First-principles data

We ran r²SCAN on Al on Si's site with added H near the interface of nitrided SiO2 on 4H-SiC(11-20) (2.1 Å into the 4H-SiC from interface 1) (remark: one site in one model; one charge is only metastable; its depth differs with its charge; the same calculation in HSE06 missed its lab check) and found that its 0/-2 CTL referenced to the 4H-SiC VBM is 3.06 eV.